DFT results

ZnPt2Ru3O12 (Cmmm), double counting: following, kelvin: 600, wavelength: 633
functional: r2SCAN+DMFT at 600 K with no U on the anions
calculated paramagnetic-state gap in the dynamical mean-field theory calculation of optical properties: 0.0 eV
reflectivity at 633 nm (DMFT): 33 %
optical absorption coefficient α at λ = 633 nm (DMFT): 30.9 per μm
ratio of DMFT to DFT optical spectral weight up to 0.5 eV: 100 %
DMFT-calculated solar-weighted absorptance of the optically smooth metal: 63 %
visible light transmittance of a 10 nm metal film (DMFT): 49 %